{"compound": "monoclinic ZrO2", "space_group": "#14", "system": "La_{Zr}-N_{O} associate, charge +3, spin 1/2, on the O site with 3 Zr at a mean 2.09 Å, about C1 symmetry, nucleus: O with 4 Zr at 2.11 to 2.29 Å, 2.56 Å from the atom with the most spin", "method": "r²SCAN on HSE06 geometries", "oxygen-17 quadrupole coupling constant (QCC) [MHz]": -0.89, "∫(ρ↑ − ρ↓) dV over the atom's Voronoi cell [electrons]": 0.018}